r2SCAN+rVV10 run on amorphous SiO2 film surface with an areal OH density of 4.1/nm², reaction ethanedithiol → C2H5S2* + H* (by S-H scission, opening one of the surface's Si-O bonds; ethanedithiol = 1,2-ethanedithiol), cell footprint 1.45 nm² (remark: one patch of a glass that a learned potential made; the slab has a lower form) finished: d_TS(H–O) of the bond formed in the reaction = 1.24 Å, d_TS(S–Si) of the bond formed in the reaction = 2.38 Å, d_TS(S–H) of the bond cleaved in the reaction = 1.60 Å, d_TS(O–Si) of the bond cleaved in the reaction = 1.83 Å, lower limit of the transition-state imaginary frequency = 941 cm⁻¹